DFT results

When a-Zr22.3Hf11O66.7 is calculated with r²SCAN+rVV10 (remark: a learned potential made the glass; this method failed its lab check; its conductivities tend to be low), the thermal conductivity (Allen-Feldman, 300 K) is 0.975 W m⁻¹ K⁻¹ and the α(300 K) is 0.381 mm²/s.
When a-Hf19.3Zr14O66.7 is calculated with r²SCAN+rVV10 (remark: a learned potential made the glass; this method failed its lab check; its conductivities tend to be low), the thermal conductivity (Allen-Feldman, 300 K) is 0.906 W m⁻¹ K⁻¹ and the α(300 K) is 0.358 mm²/s.
We ran r²SCAN+rVV10 on a-Si–Sr–Mg–O–N (32.8 at.% Si, 6.6 at.% Sr, 2.1 at.% Mg, 26.9 at.% O and 31.6 at.% N) (remark: a learned potential made the glass; this method failed its lab check; its conductivities tend to be low) and found that its thermal conductivity (Allen-Feldman, 300 K) is 0.942 W m⁻¹ K⁻¹ and its α(300 K) is 0.489 mm²/s.
We ran r²SCAN+rVV10 on amorphous Si50H27N13B10 at 1.971 g/cm³ (remark: a learned potential made the glass; this method failed its lab check; its conductivities tend to be low) and found that its thermal conductivity (Allen-Feldman, 300 K) is 0.552 W m⁻¹ K⁻¹ and its α(300 K) is 0.323 mm²/s.
We ran r²SCAN+rVV10 on amorphous Al61Ti39 oxide (remark: a learned potential made the glass; this method failed its lab check; its conductivities tend to be low) and found that its thermal conductivity (Allen-Feldman, 300 K) is 1.41 W m⁻¹ K⁻¹ and its α(300 K) is 0.540 mm²/s.
We ran r²SCAN+rVV10 on a-BN:H (45 at.% B, 29 at.% N and 26 at.% H, ρ = 2.031 g/cm³) (remark: a learned potential made the glass; this method failed its lab check; its conductivities tend to be low) and found that its thermal conductivity (Allen-Feldman, 300 K) is 1.10 W m⁻¹ K⁻¹ and its α(300 K) is 0.526 mm²/s.
We ran r²SCAN+rVV10 on a-Zn27.4Ga11.3Mg8.5O52.8 (remark: a learned potential made the glass; this method failed its lab check; its conductivities tend to be low) and found that its thermal conductivity (Allen-Feldman, 300 K) is 0.810 W m⁻¹ K⁻¹ and its α(300 K) is 0.301 mm²/s.
When a-Hf29.1Al5.1O65.8 is calculated with r²SCAN+rVV10 (remark: a learned potential made the glass; this method failed its lab check; its conductivities tend to be low), the thermal conductivity (Allen-Feldman, 300 K) is 0.830 W m⁻¹ K⁻¹ and the α(300 K) is 0.326 mm²/s.
We ran r²SCAN+rVV10 on a-Ta15.5Al8.7Hf8.1O67.8 (remark: a learned potential made the glass; this method failed its lab check; its conductivities tend to be low) and found that its thermal conductivity (Allen-Feldman, 300 K) is 0.725 W m⁻¹ K⁻¹ and its α(300 K) is 0.312 mm²/s.
When amorphous Sb59Si8Te28Se5 is calculated with r²SCAN+rVV10 (remark: a learned potential made the glass; this method failed its lab check; its conductivities tend to be low), the thermal conductivity (Allen-Feldman, 300 K) is 0.147 W m⁻¹ K⁻¹ and the α(300 K) is 0.122 mm²/s.
We ran r²SCAN+rVV10 on amorphous hafnium germanium oxide (Ge/(Hf+Ge) = 0.05) (remark: a learned potential made the glass; this method failed its lab check; its conductivities tend to be low) and found that its thermal conductivity (Allen-Feldman, 300 K) is 0.831 W m⁻¹ K⁻¹ and its α(300 K) is 0.327 mm²/s.
We ran r²SCAN+rVV10 on a-Hf–Si–O–N (28 at.% Hf, 9.8 at.% Si, 35.5 at.% O and 26.7 at.% N) (remark: a learned potential made the glass; this method failed its lab check; its conductivities tend to be low) and found that its thermal conductivity (Allen-Feldman, 300 K) is 0.711 W m⁻¹ K⁻¹ and its α(300 K) is 0.302 mm²/s.
We ran r²SCAN+rVV10 on a-Sc13.6Al13.2Hf11O62.2 (remark: a learned potential made the glass; this method failed its lab check; its conductivities tend to be low) and found that its thermal conductivity (Allen-Feldman, 300 K) is 1.01 W m⁻¹ K⁻¹ and its α(300 K) is 0.400 mm²/s.
We ran r²SCAN+rVV10 on amorphous Ag13P9Te73Se5 (remark: a learned potential made the glass; this method failed its lab check; its conductivities tend to be low) and found that its thermal conductivity (Allen-Feldman, 300 K) is 0.159 W m⁻¹ K⁻¹ and its α(300 K) is 0.125 mm²/s.
When a-C:H (95 at.% C and 5 at.% H, ρ = 3.084 g/cm³) is calculated with r²SCAN+rVV10 (remark: a learned potential made the glass; the glass is under strong stress; this method failed its lab check; its conductivities tend to be low), the thermal conductivity (Allen-Feldman, 300 K) is 2.32 W m⁻¹ K⁻¹ and the α(300 K) is 1.17 mm²/s.
We ran r²SCAN+rVV10 on a-Si21.1Al14.7O64.2 (remark: a learned potential made the glass; this method failed its lab check; its conductivities tend to be low) and found that its thermal conductivity (Allen-Feldman, 300 K) is 0.930 W m⁻¹ K⁻¹ and its α(300 K) is 0.511 mm²/s.
When a-La34Al6O60 is calculated with r²SCAN+rVV10 (remark: a learned potential made the glass; this method failed its lab check; its conductivities tend to be low), the thermal conductivity (Allen-Feldman, 300 K) is 0.708 W m⁻¹ K⁻¹ and the α(300 K) is 0.342 mm²/s.
We ran r²SCAN+rVV10 on a-GeTeSe (atomic ratio Ge:Te:Se = 23:9:68) (remark: a learned potential made the glass; this method failed its lab check; its conductivities tend to be low) and found that its thermal conductivity (Allen-Feldman, 300 K) is 0.131 W m⁻¹ K⁻¹ and its α(300 K) is 0.105 mm²/s.
We ran r²SCAN+rVV10 on a-Zr19.9Ta7.7Hf4.5O67.9 (remark: a learned potential made the glass; this method failed its lab check; its conductivities tend to be low) and found that its thermal conductivity (Allen-Feldman, 300 K) is 0.927 W m⁻¹ K⁻¹ and its α(300 K) is 0.371 mm²/s.
When a-Zr11.4Hf9.3Y7.3Ti6.6O65.5 is calculated with r²SCAN+rVV10 (remark: a learned potential made the glass; this method failed its lab check; its conductivities tend to be low), the thermal conductivity (Allen-Feldman, 300 K) is 0.922 W m⁻¹ K⁻¹ and the α(300 K) is 0.365 mm²/s.
When a-Si–O–N (36.4 at.% Si, 45.2 at.% O and 18.4 at.% N) is calculated with r²SCAN+rVV10 (remark: a learned potential made the glass; the cells have voids; this method failed its lab check; its conductivities tend to be low), the thermal conductivity (Allen-Feldman, 300 K) is 0.964 W m⁻¹ K⁻¹ and the α(300 K) is 0.554 mm²/s.
When a-Zn20.2In11.4Si6.6Mg5.7O56.1 is calculated with r²SCAN+rVV10 (remark: a learned potential made the glass; this method failed its lab check; its conductivities tend to be low), the thermal conductivity (Allen-Feldman, 300 K) is 0.746 W m⁻¹ K⁻¹ and the α(300 K) is 0.295 mm²/s.
We ran r²SCAN+rVV10 on a-Al–Hf–O–N (34.3 at.% Al, 9.1 at.% Hf, 30.6 at.% O and 26 at.% N) (remark: a learned potential made the glass; this method failed its lab check; its conductivities tend to be low) and found that its thermal conductivity (Allen-Feldman, 300 K) is 1.05 W m⁻¹ K⁻¹ and its α(300 K) is 0.438 mm²/s.
When a-SiBC:H (52 at.% Si, 7 at.% B, 23 at.% C and 18 at.% H, ρ = 1.902 g/cm³) is calculated with r²SCAN+rVV10 (remark: a learned potential made the glass; this method failed its lab check; its conductivities tend to be low), the thermal conductivity (Allen-Feldman, 300 K) is 0.534 W m⁻¹ K⁻¹ and the α(300 K) is 0.333 mm²/s.